First-principles data

Calculations on initially clean Ge(100)-p(2×2) with buckled dimers after adsorption of 9.4 N atoms per nm² (surface area of 1.28 nm² per cell) with rev-vdW-DF2//r2SCAN+rVV10 (remark: a rebuilt layer, which a real surface needn't reach; r2SCAN+rVV10 missed its lab check on level shifts) yield a shift of the vacuum level from the unmodified surface (against the potential deep in the slab) of -0.03 eV.
With rev-vdW-DF2//r2SCAN+rVV10, we obtain for initially clean Si(100)-p(2×2) with buckled dimers after adsorption of 6.8 I atoms per nm² (surface area of 1.18 nm² per cell) (remark: r2SCAN+rVV10 missed its lab check on level shifts) a shift of the vacuum level from the unmodified surface (against the potential deep in the slab) of 0.11 eV.